a-Ta2O5 with a surface OH coverage of 4.7 per nm², reaction [C5H7O2]* + Ru(tmm)(CO)3 → [C5H7O2]Ru(tmm)(CO)2* + CO (Ru(tmm)(CO)3 = tricarbonyl(trimethylenemethane)ruthenium) at a full inhibitor layer of acetylacetone (enol) (bound by Hacac + OH* → C5H7O2* + H2O; 3.1 per nm²), 1.27 nm² cell, gas at 10 Pa by transition-state theory on HSE06-D3(BJ)//r2SCAN+rVV10 (remark: not checked against measurements; an unconfirmed saddle; one patch of a glass that a learned potential made; the slab has a lower form; with estimated vibrations) => lg(k/s⁻¹) for the reaction starting from the adsorbed state, 250 °C -8.6
bare Cu(111) slab, reaction [C5HF6O2]* + HfCp(NMe2)3 → NMe2* + [C5HF6O2]Hf(C5H5)(NMe2)2* (HfCp(NMe2)3 = (cyclopentadienyl)tris(dimethylamido)hafnium) at a full inhibitor layer of hexafluoroacetylacetone (enol) (bound by Hhfac → C5HO2F6* + ½ H2; 2.7 per nm²), less one molecule per cell,, 1.48 nm² cell, gas at 10 Pa by transition-state theory on optB88-vdW//r2SCAN+rVV10 (remark: not checked against measurements; with estimated vibrations) => lg(k/s⁻¹) for the reaction starting from the adsorbed state, 250 °C -3.1
2×1-reconstructed Si(100) with both atoms of each dimer terminated by one H apiece, reaction Si3H8 → SiH(SiH3)2* + H* (opening one of the surface's Si-Si bonds), 1.18 nm² cell, gas at 10 Pa by transition-state theory on optB88-vdW//r2SCAN+rVV10 (remark: r2SCAN+rVV10 missed its lab check on sticking probabilities; with estimated vibrations) => lg(k/s⁻¹) for the reaction starting from the adsorbed state, 250 °C -7.6
β-Si3N4(0001) with mixed OH/NH termination (6.0 and 6.0 groups per nm², respectively), reaction aniline → NHPh* + H* (by N-H scission, opening one of the surface's Si-N bonds), 1.50 nm² cell, gas at 10 Pa by transition-state theory on optB88-vdW//r2SCAN+rVV10 (remark: r2SCAN+rVV10 missed its lab check on sticking probabilities; the slab has a lower form; with estimated vibrations) => lg(k/s⁻¹) for the reaction starting from the adsorbed state, 250 °C -14.8
methylated a-SiO2 slab modeling SiOCH, bearing 2.8 Si-CH3 groups and 1.4 OH groups per nm², reaction O-H* + Ru(tmm)(CO)3 → O-Ru(CO)3(tmm·H)* (Ru(tmm)(CO)3 = tricarbonyl(trimethylenemethane)ruthenium) at a full inhibitor layer of (dimethylamino)dimethyl(octyl)silane (bound by SiMe2(nOct)(NMe2) + H* → SiC10H23* + C2H7N; 0.7 per nm²), 1.45 nm² cell, gas at 10 Pa by transition-state theory on optB88-vdW//r2SCAN+rVV10 (remark: not checked against measurements; one patch of a glass that a learned potential made; the slab may have a lower form; with estimated vibrations) => lg(k/s⁻¹) for the reaction starting from the adsorbed state, 250 °C -11.9
a-HfO2 with a surface OH coverage of 6.7 per nm², reaction O-H* + HfCp(NMe2)3 → O-Hf(C5H5)(NMe2)2* + HNMe2 (HfCp(NMe2)3 = (cyclopentadienyl)tris(dimethylamido)hafnium) at a full inhibitor layer of methanethiol (bound by MeSH + OH* → CH3S* + H2O; 3.3 per nm²), 1.19 nm² cell, gas at 10 Pa by transition-state theory on HSE06-D3(BJ)//r2SCAN+rVV10 (remark: not checked against measurements; a spectator ligand has slipped on or left its metal; one patch of a glass that a learned potential made; the top may be a constrained point on the way into the layer; with estimated vibrations) => lg(k/s⁻¹) for the reaction starting from the adsorbed state, 250 °C -8.4
bare W(110) slab, reaction Hf(NMe2)4 → Hf(NMe2)3* + NMe2* (Hf(NMe2)4 = tetrakis(dimethylamido)hafnium) at a full inhibitor layer of iodoethane (bound by EtI → C2H4* + I* + ½ H2; 2.7 per nm²), less one molecule per cell,, 1.48 nm² cell, gas at 10 Pa by transition-state theory on optB88-vdW//r2SCAN+rVV10 (remark: not checked against measurements; from a constrained structure, not a true saddle; the inhibitors move aside, over an unknown barrier; the reference layer relaxed to a lower form; with estimated vibrations) => lg(k/s⁻¹) for the reaction starting from the adsorbed state, 250 °C -0.7
bare Mo(110) slab, reaction [C4H9O3P]H* + MoCl5 → [C4H9O3P]MoCl4* + HCl at a full inhibitor layer of butylphosphonic acid (bound by BuPO3H2 → PC4H10O3* + ½ H2; 5.9 per nm²), less one molecule per cell,, 1.54 nm² cell, gas at 10 Pa by transition-state theory on rev-vdW-DF2//r2SCAN+rVV10 (remark: not checked against measurements; each molecule is taken to wait as the bound ion; from a constrained structure, not a true saddle; the adsorbed precursor is ionized, so this holds only at about one per cell; the reference layer relaxed to a lower form; with estimated vibrations) => lg(k/s⁻¹) for the reaction starting from the adsorbed state, 400 °C -9.2
Ge(100)-(2×1), with one H on each dimer atom, reaction SiH3Me → SiH2Me* + H* (SiH3Me = methylsilane), 1.28 nm² cell, gas at 10 Pa by transition-state theory on optB88-vdW//r2SCAN+rVV10 (remark: r2SCAN+rVV10 missed its lab check on sticking probabilities; with estimated vibrations) => lg(k/s⁻¹) for the reaction starting from the adsorbed state, 250 °C -2.5
a-Al2O3 with a surface OH coverage of 7.2 per nm², reaction [C11H19O2]* + MoO2Cl2 → Cl* + [C11H19O2]MoO2Cl* at a full inhibitor layer of 2,2,6,6-tetramethyl-3,5-heptanedione (enol) (bound by Hthd + OH* → C11H19O2* + H2O; 1.8 per nm²), less one molecule per cell,, 1.11 nm² cell, gas at 10 Pa by transition-state theory on rev-vdW-DF2//r2SCAN+rVV10 (remark: not checked against measurements; one patch of a glass that a learned potential made; the slab has a lower form; with estimated vibrations) => lg(k/s⁻¹) for the reaction starting from the adsorbed state, 400 °C 2.5
native oxide of Co metal (wurtzite CoO(0001) model, 5.7 bridging OH groups per nm²), reaction Mo(NMe2)4 → Mo(NMe2)3* + NMe2* (with further changes of bonds; Mo(NMe2)4 = tetrakis(dimethylamido)molybdenum), 1.40 nm² cell, gas at 10 Pa by transition-state theory on HSE06-D3(BJ)//r2SCAN+rVV10 (remark: r2SCAN+rVV10 missed its lab check on sticking probabilities; an electron probably moves on adsorption; includes a rearrangement of the surface; with estimated vibrations) => lg(k/s⁻¹) for the reaction starting from the adsorbed state, 250 °C 5.0
bare Ru(0001), reaction [C5H9O2]* + Ru(tmm)(CO)3 → [C5H9O2]Ru(tmm)(CO)2* + CO (Ru(tmm)(CO)3 = tricarbonyl(trimethylenemethane)ruthenium) at a full inhibitor layer of pivalic acid (bound by tBuCOOH → C5H9O2* + ½ H2; 3.8 per nm²), 1.57 nm² cell, gas at 10 Pa by transition-state theory on rev-vdW-DF2//r2SCAN+rVV10 (remark: not checked against measurements; from a constrained structure, not a true saddle; with estimated vibrations) => lg(k/s⁻¹) for the reaction starting from the adsorbed state, 250 °C -21.4